Q: What does B3LYP-D4/C-PCM with no outer waters give for the aqueous species Ge(HO2)3(OH)3²⁻ (octahedral, singlet, ligand bound by 3 O, protonated at O ×3; ligand, in any protonation state: peroxide)?
A: The O-H bond length of the most positive H is 0.969 Å, the zero-point energy is 241.7 kJ/mol and the coordination number of Ge is 6.

Task: estimate the B3LYP-D4/C-PCM with no outer waters result for a molecule of HNO3 in an aqueous environment (singlet, protonated at O; ligand, in any protonation state: nitrate).
Answer: O-H bond length of the most positive H 0.982 Å and zero-point energy 68.2 kJ/mol

Q: What does B3LYP-D4/C-PCM with no outer waters give for the neutral complex [NbOF2(OH)(H2O)2] in water (singlet with a distorted octahedral ligand arrangement)?
A: The O-H bond length of the most positive H is 0.972 Å, the zero-point energy is 179.4 kJ/mol and the coordination number of Nb is 6.

Task: estimate the B3LYP-D4/C-PCM with no outer waters result for [RuF4(H2O)2]- in aqueous media (oct., spin mult. 2).
Answer: O-H bond length of the most positive H 0.974 Å, zero-point energy 150.7 kJ/mol and coordination number of Ru 6

Task: estimate the B3LYP-D4/C-PCM with no outer waters result for the neutral complex [Hf(C2H5O7P2)(OH)(H2O)3] in water (pentagonal bipyramidal, singlet, ligand bound by 3 phosphoryl O, protonated at alcohol O and phosphoryl O; ligand, in any protonation state: 1-hydroxyethane-1,1-diphosphonate).
Answer: O-H bond length of the most positive H 0.972 Å, zero-point energy 484.6 kJ/mol and coordination number of Hf 7

Task: estimate the B3LYP-D4/C-PCM with no outer waters result for aqueous [Ru(C3H4N2)(H2O)5]²⁺ (octahedral, singlet, ligand bound by 1 ring N, protonated at ring N; ligand, in any protonation state: imidazole).
Answer: O-H bond length of the most positive H 0.972 Å, zero-point energy 525.6 kJ/mol and coordination number of Ru 6

Q: What does B3LYP-D4/C-PCM with no outer waters give for the neutral complex [Sn(C3H2O4)(H2O)2] in water (distorted seesaw, singlet, ligand bound by 2 carboxyl O; ligand, in any protonation state: malonate)?
A: The O-H bond length of the most positive H is 0.973 Å, the zero-point energy is 266.0 kJ/mol and the coordination number of Sn is 4.

Task: estimate the B3LYP-D4/C-PCM with no outer waters result for the aqueous species TeO2F3(OH)²⁻ (S = 0 state in an octahedral environment).
Answer: O-H bond length of the most positive H 0.974 Å, zero-point energy 62.9 kJ/mol and coordination number of Te 6

Task: estimate the B3LYP-D4/C-PCM with no outer waters result for the neutral complex [Zr(CHO2)(OH)3(H2O)2] in water (distorted octahedral, singlet, ligand bound by 1 carboxyl O; ligand, in any protonation state: formate).
Answer: O-H bond length of the most positive H 0.971 Å, zero-point energy 281.8 kJ/mol and coordination number of Zr 6

Task: estimate the B3LYP-D4/C-PCM with no outer waters result for [Ru(NO3)2(H2O)4]+ in water (octahedral, doublet, ligand bound by 2 O; ligand, in any protonation state: nitrate).
Answer: O-H bond length of the most positive H 0.974 Å, zero-point energy 358.0 kJ/mol and coordination number of Ru 6

Q: What does B3LYP-D4/C-PCM with no outer waters give for the MoOF5(OH)³⁻ ion in water solution (pentagonal bipyramidal, doublet)?
A: The O-H bond length of the most positive H is 0.971 Å, the zero-point energy is 65.9 kJ/mol and the coordination number of Mo is 7.

Q: What does B3LYP-D4/C-PCM with no outer waters give for [CrCl(OH)(H2O)4]+ in water (octahedral, spin multiplicity 4)?
A: The O-H bond length of the most positive H is 0.973 Å, the zero-point energy is 299.7 kJ/mol and the coordination number of Cr is 6.

Task: estimate the B3LYP-D4/C-PCM with no outer waters result for [Pd(C2H3N3)(OH)(H2O)2]+ in water (square planar, singlet, ligand bound by 1 ring N, protonated at ring N; ligand, in any protonation state: 1,2,4-triazole).
Answer: O-H bond length of the most positive H 0.973 Å, zero-point energy 332.2 kJ/mol and coordination number of Pd 4

Task: estimate the B3LYP-D4/C-PCM with no outer waters result for aqueous [HfCl2(OH)4]²⁻ (octahedral, singlet).
Answer: O-H bond length of the most positive H 0.967 Å, zero-point energy 131.5 kJ/mol and coordination number of Hf 6

Task: estimate the B3LYP-D4/C-PCM with no outer waters result for aqueous [Ba(C2H3O2)(H2O)7]⁺ (distorted dodecahedral, singlet, ligand bound by 1 carboxyl O; ligand, in any protonation state: acetate).
Answer: O-H bond length of the most positive H 0.969 Å, zero-point energy 556.4 kJ/mol and coordination number of Ba 8

Q: What does B3LYP-D4/C-PCM with no outer waters give for the aqueous species MoOF2(OH)3²⁻ (oct., spin mult. 2)?
A: The O-H bond length of the most positive H is 0.970 Å, the zero-point energy is 117.2 kJ/mol and the coordination number of Mo is 6.